We ran PBEsol on the neutral O_i defect in C3Nb2W2 (I4/mmm, #139) (periodic cell with 35 atoms) and found that its maximum host-atom displacement is 0.162 angstrom.
When a neutral Ga interstitial in Ga3Al2P5 (Cm) (30-atom cell) is calculated with PBE, the maximum host-atom displacement is 0.206 angstrom.